Calculated properties

1. Ca₂Au₂AsSb(112̄0) (P3m1), 9.0 Å thick layer: DFT (r2SCAN) ionization energy 4.43 eV
2. Rb₂PdCl₃I(110) (Amm2), 10.3 Å thick layer: sX-LDA ionization energy 6.14 eV
3. InGaTe₂ (P3m1), two-dimensional (2D) nanosheet, layer number N = 1: HSE06+D3 (remark: doubtful) ionization energy 5.75 eV
4. ZnTe (R3̄m), two-dimensional (2D) nanosheet, layer number N = 1: HISS ionization energy 5.84 eV; vs measured: ZnTe (F-43m): ionisation energy = 5.79 eV
5. SnGeSe₂ (P2₁/c), two-dimensional (2D) nanosheet, layer number N = 1: TM ionization energy 4.64 eV
6. LiCdBO3 (P-1), (001) surface, 11.0 Å film: HISS+SOC ionization energy 7.53 eV
7. FeCr2Se4 (C2/m), (010) surface, 9.0 Å film: DFT (r2SCAN) ionization energy 5.03 eV
8. InAlS2 (C2/m), (110) surface, 5.1 Å film: DFT (LDA) ionization energy 5.51 eV